DFT results

At the PBEsol level, a sheet of WMoO6 (Pmc21) (2 layers) (remark: doubtful) shows an ionization energy of 8.85 eV.

As measured, GaAs (F-43m) has an ionisation energy of 5.56 eV. At the PBE0@PBE level, the (10-10) surface plane of wurtzite gallium arsenide (P63mc) (d_slab = 10.4 Å) shows an ionization energy of 5.61 eV.